4H-SiC(0001), with one H on each top Si atom, after replacing 1.0 H per nm² by F, 0.98 nm² cell / r2SCAN+rVV10 (remark: from a provisional projection; on the hexagonally stacked one of this polytype's two terraces) / mean ICOHP of the intact back bonds to C before the modification (surface Si bonded to 1 F of the added atoms) -7.02 eV / mean ICOHP of the intact back bonds to C after the modification (surface Si bonded to 1 F of the added atoms) -7.42 eV